diamond-cubic Ge (Fd-3m) with 3.12% of its atoms replaced by Se (1.4×10²¹ cm⁻³), periodic array of neutral dopants, at the undoped r2SCAN lattice, site symmetry -43m
functional: r²SCAN
remark: not checked against measurements
mean Se nearest-neighbour bond length: 2.617 Å
off-site displacement of the selenium atom: 0.00 Å
mean nearest-neighbour distance at the substitution site in the pristine host: 2.458 Å